DFT results

Formula & Space group & System & Functional & Result \\
\hline
HfMoN2 & P-6m2 & +2% (0001) biaxial strain, out-of-plane dimension fixed & r²SCAN & density of states within about 0.2 eV of the Fermi level 0.592 states/eV per atom; energy relative to the unstrained cell 17.68 meV/atom; mean in-plane stress, positive in tension 12.65 GPa \\
La4Zr3O12 & R-3 & +0.5% biaxial strain parallel to (0001) & SCAN & mean electron effective mass 1.79 m_e \\